crystal	space group	functional	mean nearest-neighbour (NN) distance of rhodium for a coordination number of 9 [Å]
Ca3RhCu	P21/m	r²SCAN	3.104